Simulation summary

## SnPtLa in P31m, Al substituting for Sn (Al_Sn), 1/9 substitution
r2SCAN results
cell parameter a: 7.659 angstrom
lattice parameter c: 4.189 angstrom
mean distance between the dopant and its 12 nearest neighbours: 3.153 angstrom
relative variation of the volume per atom: -0.987 %

## Pd₃PtSr₂ in R3̄m, Zn substituting for Pt (Zn_Pt), 1/4 substitution
BEEF-vdW results
remark: doubtful: it includes the strain energy of another functional's geometry
substitution energy: 0.43 eV

## Fe3CoNi in R3m
PBEsol results
remark: not the ground state
cell parameter a: 2.456 angstrom
lattice parameter c: 30.51 angstrom
density: 8.910 g/cc
avg. NN distance rNN: 2.450 angstrom
shortest nearest-neighbor distance: 2.440 angstrom

## B6P5As in Cm, neutral P vacancy (site 1 of 5), 24-atom cell
r2SCAN results
total spin magnetic moment of the cell: 0.999 μ_B

## MnTlCs₂Cl₆, film with its surfaces parallel to the (110) planes, ~8 Å thick, indexed on the ordered crystal's axes
HSE06 results
max. atomic spin moment ms: 3.798 μ_B

## Pd6Sb2P in P31m, neutral Pd vacancy (11-fold site), 27-atom cell, from the pure elements
LDA results
remark: doubtful: it includes the strain energy of another functional's geometry
ΔEf: 0.55 eV

## Au₈Pd₃ in C2/m
PET-MAD-S 1.6 (machine-learned potential) results
remark: without LO-TO splitting
highest optical phonon frequency at Γ: 150 cm-1

## B2 CoAl in Pm-3m, Hf substituting for Al, 12.5% Hf
r2SCAN+rVV10 results
remark: doubtful
total spin magnetic moment of the cell: 1.931 μ_B

## InAlRu₂LaB in P4mm
r2SCAN results
cell volume per atom: 17.7 Å3/atom

## AgBrCl, two-dimensional structure
r2SCAN results
cell parameter a: 3.585 angstrom
cell length b: 7.512 angstrom
thickness excluding van der Waals radii: 3.028 angstrom

## SnPdSe₄ in C2/m
HSE06+D3(BJ) results
calculated largest spacing between adjacent energy levels near the Fermi level: 0.361 eV
calculated gap between the highest occupied and lowest unoccupied levels: 0.361 eV

## Hf3Te2 in I4/mmm, Fe substituting for Hf (13-fold site), 1 in 15
LDA results
density of electronic states g(E) within roughly 0.4 eV on either side of the Fermi level: 0.631 states/eV per atom
spin polarization around the Fermi energy: -1.56 %
total spin magnetic moment of the cell: 1.786 μ_B
max. atomic spin moment ms: 2.129 μ_B

## KLaS2 in R-3m, (11-20) surface, 6.4 Å film
r2SCAN results
specific surface energy: 0.79 J m⁻²

## SrBiAs in Cmcm
SG4 results
remark: doubtful: it includes the strain energy of another functional's geometry
heat of formation: -0.67 eV atom⁻¹

## Mg5Hf3 in P4/mmm, (110) surface, 6.6 Å film
HSEsol results
calculated band gap: 0.00 eV

## NbTaTi₂N₄ in I4/mmm, (100) surface plane, 10.8 Å thin film
HSEsol results
remark: doubtful: it includes the strain energy of another functional's geometry
specific surface energy: 1.51 J m⁻²

## TiP2O6F2 in P-3
HSE06+D3 results
calculated minimum direct band gap: 4.617 eV

## Sc₄AsTe₄ in I4/m
PBEsol results
single-crystal elastic constant C33: 142.6 GPa
single-crystal elastic constant C44: 23.45 GPa
maximum zone-centre vibrational frequency of the computational cell: 240.2 cm-1
Voigt-Reuss-Hill Poisson ratio ν_VRH: 0.233
polycrystalline longitudinal elastic wave velocity vl: 4.299 km s⁻¹
polycrystalline shear wave velocity: 2.537 km s⁻¹

## WLiNa₃O₅ in P1̄, (100) surface plane, 10.4 Å thin film
HSE06 results
electron affinity (EA): 0.69 eV

## Mn₃Ge in Pm3̄n
r2SCAN results
remark: doubtful
Hill-averaged shear modulus GH: 49.93 GPa
polycrystalline Young's modulus (Hill): 125.7 GPa
single-crystal elastic constant C11: 198.2 GPa
single-crystal elastic constant C12: 31.22 GPa
single-crystal elastic constant C44: 34.93 GPa
Voigt-Reuss-Hill Poisson ratio ν_VRH: 0.259

## AgTi, film with its surfaces parallel to the (101) planes, about 14 Å thick, with gold in place of the outermost silver
r2SCAN results
density of electronic states g(E) within roughly 0.2 eV on either side of the Fermi level: 0.663 states/eV per atom

## magnesium aluminium oxide in I4₁/amd, As substituting for Mg (As_Mg), 1/4 substitution
PBEsol results
substitution energy: 7.11 eV

## L12 CuPd₃, (311) surface plane, 11.5 Å thin film
r2SCAN results
E_vac − EF: 4.86 eV

## CuPd₂Pt in Cmcm, (010) surface plane, 7.7 Å thin film
HSE06 results
calculated band gap: 0.00 eV